DFT results

interstitial H in amorphous In-Sn-Zn-O with an In:Sn:Zn atomic ratio of 1:1:1; HSE06 + transition-state theory with r2SCAN prefactors (remark: a learned potential made the glass; the activation energy is too high, to judge by measurements on In-Ga-Zn oxides); standard deviation over samples of the activation energy of the defect's diffusivity (charge +1, 100 to 400 °C): 0.16 eV
H interstitial in an amorphous In-Si mixed oxide (In:Si = 14:1 by moles of metal); HSE06 + transition-state theory with r2SCAN prefactors (remark: a learned potential made the glass; the activation energy is too high, to judge by measurements on In-Ga-Zn oxides); standard deviation over samples of the activation energy of the defect's diffusivity (charge +1, 100 to 400 °C): 0.12 eV